When IrSi (Pnma) is measured, the density is 13.1 g/cm³.
Task: estimate the GGA-PBEsol result for iridium monosilicide (P63mc, No. 186).
Answer: density 9.757 g/cm³, mean distance to the nearest neighbour 2.300 Å, lattice constant a 3.765 Å, lattice constant c 6.108 Å and shortest distance from Ir to another atom 2.300 Å